Simulation summary

formula, symmetry, system, functional, remark, result
PtNi₅CoFe, Immm, -, rVV10, doubtful: it includes the strain energy of another functional's geometry, energy relative to the composition-weighted average of FeCoPt₆ and FeCoNi₆ in their Fm3̄m forms -3.365 meV per atom
CuNi₃CaB, P6/mmm, "substitutional Mn on the Cu site, 1/6 substitution", DFT (r2SCAN), -, electronic density of states near the Fermi level (within about 0.4 eV) 0.370 states/eV per atom; spin polarization near E_F -3.07 %; net spin magnetisation per cell 4.413 Bohr magnetons; maximum atom-resolved spin moment 3.989 Bohr magnetons
Ba4Sr3CaTe8, R-3m, -, TM, doubtful: it includes the strain energy of another functional's geometry, enthalpy of formation -1.81 eV per atom
GaNiPdMn, I4̄m2, "substitutional Si on the Ga site, dopant: Si, 20%", r2SCAN+rVV10, -, electronic density of states near the Fermi level (within about 0.4 eV) 0.379 states/eV per atom; spin polarization near E_F -4.42 %; net spin magnetisation per cell 22.42 Bohr magnetons; maximum atom-resolved spin moment 3.913 Bohr magnetons
In₃Sc₉N₂, P3̄m1, "substitutional Pb on the In site (site 2 of 2), 1/6 substitution", PET-OMat-S (machine-learned potential), -, energy of substitution 0.24 eV
AlGa₂Mn₃, Cmmm, "(100) face, d_slab = 7.6 Å", HISS, -, WF 4.23 eV
Sn₂Pb₂MgS₅, R3m, "substitutional As on the S site (site 3 of 5), 1/15 substitution", PET-MAD-S 1.6 (machine-learned potential), -, energy of substitution 1.56 eV
Sn₂AgLa₈, C2/m, -, PET-MAD-S 1.6 (machine-learned potential), doubtful: it relaxed to a cell whose proportions differ from the given one's by over 8%, K_0 40 GPa
zinc-blende HgSe, F4̄3m, "substitutional Zr on the Hg site, 1/16 substitution", DFT (PBEsol), doubtful: it includes the strain energy of another functional's geometry, energy of substitution -0.93 eV
NiAs-type SnCu, P63/mmc, "Au substituting for Cu, 1 in 16", hybrid DFT (HSE06), -, energy of substitution -0.28 eV
Al₆Ga₂Sr, P4/mmm, "neutral Al antisite on the Ga site, pure-element reservoirs, 36-atom supercell", hybrid DFT (HSE06), doubtful: it includes the strain energy of another functional's geometry, formation energy E_f 0.41 eV
Bi₄PdRh, P4/mmm, "substitutional Pb on the Bi site, 1/16 substitution", r2SCAN+rVV10+SOC, doubtful: it includes the strain energy of another functional's geometry, energy of substitution 0.14 eV
BeGeAs₂, I4̄2d, -, DFT (r2SCAN), -, density 4.850 g cm⁻³; mean nearest-neighbour (NN) spacing 2.303 angstrom; cell length a 5.404 angstrom; c 10.86 angstrom; avg. distance from Be to its 4 NNs 2.259 angstrom
InNi₂La₂, P4/mbm, "(100) face, d_slab = 3.8 Å", DFT (r2SCAN), doubtful, WF 2.39 eV
Au₄Ba₃, R3̄, "neutral Ba-site vacancy, 28-atom supercell, Au-rich conditions", DFT (PBEsol), -, formation energy E_f 0.44 eV
AuRbSeS₂, C2/c, -, DFT (PBEsol), -, Θ_D (elastic) 133.2 K
BaLa2Pt, R-3m, "(11-20) surface, 6.3 Å film", optB88-vdW, -, electronic density of states near the Fermi level (within about 0.2 eV) 1.644 states/eV per atom
Zr₄Hf₃CN₆, P1, "neutral Zr-site vacancy (site 1 of 4), 28-atom supercell", DFT (PBEsol), -, electronic density of states near the Fermi level (within about 0.4 eV) 0.254 states/eV per atom
Ga4Al3As4Sb3, P1, "Ge substituting for As (site 3 of 4), 1 in 8", hybrid DFT (HSE06), -, calculated largest energy gap near the Fermi level 1.001 eV; calculated energy gap between occupied and unoccupied states 0.000 eV
IrPt₃Sc₂Ge₄, C222, "substitutional Al on the Ge site (site 1 of 3), 1/12 substitution", MACE-MPA-0 (machine-learned potential), -, energy of substitution -1.05 eV
InHg₂CuS₄, Pmn2₁, -, DFT (r2SCAN), -, cell length a 8.021 angstrom; unit cell dimension b 7.059 angstrom; c 6.650 angstrom
LiIO₃, P3, "neutral interstitial H, pure-element reservoirs, 30-atom supercell", PBEsol+D3(BJ), doubtful: it includes the strain energy of another functional's geometry, formation energy E_f 0.09 eV
fcc Co, -, "(111) face, d_slab = 10.0 Å", DFT (PBEsol), -, mean nearest-neighbour (NN) spacing 2.412 angstrom; geometric slab thickness excluding atomic radii 7.919 angstrom; min. internuclear distance 2.402 angstrom
Al₄CuIr₃, P4/mmm, "(110) face, d_slab = 10.5 Å", hybrid DFT (HSE06), -, calculated E_gap 0.00 eV
CoAuF₆, P1̄, "two-dimensional crystal, layer count 3", HSE12, -, CBM depth below vacuum 7.71 eV
AgGaAl5, P4/mmm, "neutral Al interstitial, 28-atom cell, from the pure elements", hybrid DFT (HSE06), doubtful: it includes the strain energy of another functional's geometry, formation energy E_f -0.21 eV
In₅PAs₄, I4/mmm, "(100) face, d_slab = 6.0 Å", DFT (PBEsol), -, electronic density of states near the Fermi level (within about 0.2 eV) 0.755 states/eV per atom
RhMgSi₂, Cmcm, "neutral Rh antisite on the Si site, 32-atom supercell", DFT (r2SCAN), -, average outward breathing displacement of the defect's nearest neighbours -0.021 angstrom; greatest distance moved by any host atom 0.197 angstrom
BaNiRuGe2, I-4m2, -, r2SCAN+rVV10, -, electronic density of states near the Fermi level (within about 0.2 eV) 0.302 states/eV per atom
Rh₇Yb₄As₆, Im3̄m, "neutral As-site vacancy, 34-atom supercell", optPBE-vdW, doubtful; 4f moments left out, net spin magnetisation per cell 0.000 Bohr magnetons
KCNSe, Pbcm, -, DFT (r2SCAN), -, V/N 22.6 Å³ per atom
Mo₂SSe₂Te, Cm, -, mTASK, -, hole conductivity effective mass (directional harmonic mean) 1.152 mₑ